Simulation summary

Within DFT (PBEsol), Zr6ON (space group P312, No. 149) is found to have an enthalpy of formation of -1.24 eV/atom.
A substitutional copper impurity at the cadmium site (site 2 of 6) in Cd8S7Se (space group Pmm2, No. 25) (site fraction 1/16) was studied in PBEsol+DMFT, where its maximum long-time d-shell magnetic moment in the paramagnetic phase equals 0.007 μ_B and its maximum instantaneous local moment of a d shell equals 0.191 μ_B.
Within DFT-LDA, a neutral phosphorus vacancy (site 1 of 5) in In3Ga5P5As3 (space group Pmm2, No. 25) (32-atom simulation cell, with respect to the elemental phases) (remark: doubtful: it includes the strain energy of another functional's geometry) is found to have a formation energy of 2.84 eV.
Within r2SCAN+SOC, a neutral Ta vacancy in TaNbC2 (space group P4/nmm) (32-atom cell) is found to have a density of states within about 0.4 eV of the Fermi energy of 0.303 states/eV per atom.
A substitutional aluminum impurity at the tin site in Mg2SnZnO4 (space group Pm, No. 6) (site fraction 1/4) was studied in r2SCAN+D3(BJ)-ATM, where its ΔE_sub equals -3.84 eV.
Within r2SCAN meta-GGA, Ni4CuAl3 (space group P4/mmm, No. 123) is found to have a density of states within about 0.4 eV of the Fermi energy of 0.465 states/eV per atom.
Within HSE06 hybrid DFT, a substitutional phosphorus impurity at the nitrogen site in Zr6CN (space group P-31c, No. 163) (site fraction 1/4) is found to have a density of states within about 0.4 eV of the Fermi energy of 0.615 states/eV per atom.
Within WC, W5Ta2Mo2 (space group Immm, No. 71) is found to have a density of states within about 0.4 eV of the Fermi energy of 0.406 states/eV per atom.
Within r2SCAN-L, a substitutional lead impurity at the titanium site in hexagonal TiB2 (site fraction 1/8) is found to have a ΔE_sub of 9.62 eV.
A substitutional tin impurity at the niobium site in NbAsO5 (space group P4/n, No. 85) (site fraction 1/4) was studied in r2SCAN meta-GGA, where its calculated widest DOS gap near the Fermi level E_F equals 3.395 eV.
Within HSE06 hybrid DFT, Sc3InN2 (space group P63/mmc, No. 194) is found to have a density of states within about 0.4 eV of the Fermi energy of 0.251 states/eV per atom, a G_Hill of 99.91 GPa, a modulus of elasticity (Hill average) of 239.6 GPa, a C11 of 286.3 GPa, a C12 of 73.70 GPa and a C13 of 51.97 GPa.
Within DFT-LDA, a substitutional antimony impurity at the tellurium site (site 7 of 8) in Hg10SSeTe8 (space group P1, No. 1) (site fraction 1/16) (remark: doubtful) is found to have a total magnetic moment per cell of 0.492 μ_B and a maximum local spin moment of 0.115 μ_B.
Within optB88-vdW, a substitutional niobium impurity at the chromium site in CrO2F2 (space group P21/c, No. 14) (site fraction 1/8) (remark: doubtful: it includes the strain energy of another functional's geometry) is found to have a ΔE_sub of -0.93 eV.
The (10-10) surface of Sr2Au3Ga6 (space group P-62m) (20.3 Å film) was studied in r2SCAN+rVV10, where its E_vac − E_F equals 3.50 eV.
Within HSE06 hybrid DFT, a (110)-oriented surface of Mn2FePtNi2 (space group P4mm, No. 99) (3.8 Å thin film) (remark: doubtful: the run may have ended in a false, metastable or unconverged electronic or spin state) is found to have a magnetization M of 2.38 μB per atom.
Within r2SCAN meta-GGA, Cs2PtF4Cl2 (space group I4/mmm, No. 139) is found to have an enthalpy of formation of -2.09 eV/atom.